First-principles data

[r2SCAN] Y2SiSe(11-20) surface in No. 166, 10.1 Å thick film: surface energy = 1.38 J/m2
[PET-OMat-S (machine-learned potential)] La4NiPdN4 in No. 65: volume = 17.6 Å³/atom
[LDA] Cu2HgSnSSe3 in No. 8, Ge-for-Sn substitution (GeSn), 1 out of 4: theoretical gap between filled and empty levels = 0.000 eV
[r2SCAN] LaCuAlSi2(100) surface in No. 119, 6.1 Å thick film: surface energy = 1.12 J/m2
[GW (G0W0 from r2SCAN)] WSTe in No. 160, two-dimensional (2D) nanosheet, 1L nanosheet: theoretical band gap = 2.22 eV
[HSE06] BeZn3Te4 in No. 115, P-for-Te substitution (PTe) (next to 2 Be and 2 Zn), 1 out of 16 (remark: doubtful: it includes the strain energy of another functional's geometry): substitution energy = 1.66 eV
[vdW-DF-cx] Zn7Ga3 in No. 2: density of states within about 0.4 eV of the Fermi level = 0.258 states/eV per atom
[r2SCAN+D3(BJ)] NiI3 in No. 148, two-dimensional (2D) nanosheet, 1L nanosheet: theoretical band gap = 0.00 eV
[MS0] BaPtPdIn2 in P4/nmm, (100) surface, 7.1 Å film (remark: doubtful: the cells may differ in a second way, such as a distortion that only some of them made, so their differences needn't come from the stated change): work function = 3.53 eV
[OFR2] Co2AuS4 in No. 141: density of states within about 0.4 eV of the Fermi level = 0.465 states/eV per atom
[r2SCAN] K2VBr6 in C2/m, (110) surface, 11.7 Å film: ionization energy = 6.29 eV
[HSE06] BaHfSe3 in No. 2: energy of formation = -1.85 eV/atom
[r2SCAN] Y3NiIn3Si2 in No. 157, neutral Y vacancy (VY), calculated in a cell of 27 atoms: density of states within about 0.4 eV of the Fermi level = 0.414 states/eV per atom
[r2SCAN] WTiO4(001) surface in No. 4, 15.2 Å thick film: surface energy = 1.59 J/m2
[HSE06] SrZrPI(11-20) surface in No. 160, 6.0 Å thick film (remark: doubtful: this k-mesh is coarse for a metal): work function = 2.34 eV
[r2SCAN] Sc3Ru3BP2(10-10) surface in No. 189, 22.6 Å thick film: work function = 3.62 eV
[r2SCAN+SOC] YIrZn in No. 63: density of states within about 0.4 eV of the Fermi level = 0.466 states/eV per atom
[r2SCAN+D3(BJ)] Ac2SiBr2 in P-3m1: lattice constant a = 4.620 Å, lattice constant c = 9.840 Å, density = 5.860 g/cm³, mean distance to the nearest neighbour = 3.192 Å, mean spacing of the layers = 9.840 Å
[HSE06] Cs2Pb2STe2(010) surface in No. 12, 7.9 Å thick film: theoretical band gap = 2.21 eV
[LMBJ] RbCO2 in Pbam, F substituting for O (site 1 of 2), 1 in 16: net spin moment of the cell = 1 μB, largest spin moment on one atom = 0.345 μB
[r2SCAN] Mg8Ta3NbO18 in No. 143: energy of mixing from Mg4Ta2O9 and Mg4Nb2O9 in the P-3c1 structure = -0.165 meV/atom
[LDA] GeBi2S4 in No. 166, two-dimensional (2D) nanosheet, 2-layer: ionization energy = 6.36 eV
[LDA] spinel cadmium indium oxide, neutral Na in an interstitial position (Na_i), 28-atom host supercell, chemical potentials taken from the elemental phases (remark: doubtful: it includes the strain energy of another functional's geometry): defect formation energy = -0.26 eV
[HSE06] Pd8AuSn2(001) surface in No. 71, 12.0 Å thick film: density of states within about 0.2 eV of the Fermi level = 0.284 states/eV per atom